Calculated properties

According to rev-vdW-DF2, the band of the umbrella of CH3 bonded to N (2 modes per cell) at the reacting site before the step O-H* + (O)2Hf(NEtMe)2* → (O)3Hf(NEtMe)* + HNEtMe (earlier: Hf(NEtMe)4 binds at O-H and loses NEtMe as HNEtMe, then the grafted group loses NEtMe as HNEtMe to another O-H) on amorphous SiO2 with 4.1 OH per nm² (1.5 nm² cell) (remark: such values missed their lab check in r2SCAN+rVV10; one small patch, and a learned potential made the glass) has a harmonic freq. (intensity-weighted avg.) of 1399 cm^-1.